Computed values

Compound  Space group  Theory  Remark  Result
La3CTe  Pnma  r2SCAN+rVV10  -  elastic stiffness constant C44 38.9 GPa; elastic stiffness constant C55 24.9 GPa; elastic stiffness constant C66 40.2 GPa
Ni8ZnP2  P-1  r²SCAN  -  elastic stiffness constant C44 73.3 GPa; elastic stiffness constant C55 60.1 GPa; elastic stiffness constant C66 49.6 GPa; elastic stiffness constant C14 -11.4 GPa; elastic stiffness constant C15 -11.6 GPa; elastic stiffness constant C16 10.5 GPa
Eu3In2P4  Pnnm  r2SCAN+rVV10  -  elastic stiffness constant C44 55.9 GPa; elastic stiffness constant C55 42.8 GPa; elastic stiffness constant C66 27.0 GPa
C16H12N2S2  P21/m  r2SCAN+rVV10  -  elastic stiffness constant C46 -4.7 GPa
Y5SiTe5  C2/m  r2SCAN+rVV10  -  elastic stiffness constant C44 24.0 GPa; elastic stiffness constant C55 44.3 GPa; elastic stiffness constant C66 24.9 GPa; elastic stiffness constant C15 -16.1 GPa; elastic stiffness constant C25 0.8 GPa; elastic stiffness constant C35 12.8 GPa
Hf2Mn3Si  C2/m  r²SCAN  -  elastic stiffness constant C46 1.3 GPa
NaPd3O4  Pm-3n  r²SCAN  -  elastic stiffness constant C11 300 GPa; elastic stiffness constant C12 130 GPa; elastic stiffness constant C44 49.6 GPa
SbO(SO4)  P-1  r²SCAN  -  elastic stiffness constant C45 24.0 GPa; elastic stiffness constant C46 -12.1 GPa; elastic stiffness constant C56 -2.8 GPa
HfRh4Ga3  P4/mmm  r²SCAN  -  elastic stiffness constant C11 295 GPa; elastic stiffness constant C12 150 GPa; elastic stiffness constant C13 183 GPa; elastic stiffness constant C33 252 GPa; elastic stiffness constant C44 81.4 GPa; elastic stiffness constant C66 116 GPa
Li5OsO6  C2/m  r²SCAN  -  elastic stiffness constant C44 57.5 GPa; elastic stiffness constant C55 59.3 GPa; elastic stiffness constant C66 79.7 GPa; elastic stiffness constant C15 23.5 GPa; elastic stiffness constant C25 -10.9 GPa; elastic stiffness constant C35 4.0 GPa
Mg8Rh2In  C2/m  r²SCAN  -  elastic stiffness constant C11 109 GPa; elastic stiffness constant C12 33.3 GPa; elastic stiffness constant C13 32.2 GPa; elastic stiffness constant C22 75.6 GPa; elastic stiffness constant C23 13.2 GPa; elastic stiffness constant C33 81.9 GPa
Mg2Au6Sn  C2/m  r²SCAN  elastically unstable  elastic stiffness constant C46 11.8 GPa
LaCF  C2/m  r²SCAN  -  elastic stiffness constant C46 5.5 GPa
BaSr4Pd  C2/c  r²SCAN  -  elastic stiffness constant C44 10.1 GPa; elastic stiffness constant C55 10.7 GPa; elastic stiffness constant C66 7.1 GPa; elastic stiffness constant C15 -0.8 GPa; elastic stiffness constant C25 1.4 GPa; elastic stiffness constant C35 -1.5 GPa
LaFeC  Fmmm  r2SCAN+rVV10  -  elastic stiffness constant C44 4.4 GPa; elastic stiffness constant C55 3.7 GPa; elastic stiffness constant C66 59.8 GPa
double perovskite Y2NiMnO6  -  r2SCAN+U  -  elastic stiffness constant C46 0.8 GPa